crystal	symmetry	case	functional	atomic volume [Å³ per atom]
GeSi4C4Sn	P3m1	+2% biaxial strain in the (10-10) plane	MACE-MPA-0 (machine-learned potential)	13.8
monoclinic SnZnGe2N4	No. 8	-	GGA-PBEsol	13.4